Calculated properties

In₂MoO₆ (indium molybdenum oxide) in #136, V_{O}, 4f position, fractional coordinates 0.28, 0.28, 0 / r2SCAN with HSE06 band edges (remark: further charges may be stable) / (+2/+1) defect level above the top of the valence band: 2.00 eV / (+2/+1) defect level below the bottom of the conduction band: 0.31 eV
monoclinic ZrO2 in P21/c, Ca on Zr's site next to interstitial H / DFT-r2SCAN / (−1/−3) defect level above the top of the valence band: 3.68 eV